r2SCAN predicts that In replacing Cu at the (112)[1-10] STGB in θ-CuAl<sub>2</sub> (solute at the Cu site with the most free volume, 1 atom per 0.83 nm²) (remark: not checked against measurements) has a segregation energy E<sub>seg</sub> (zero: solute substituting in bulk CuAl<sub>2</sub>, negative: bound) of -0.54 eV.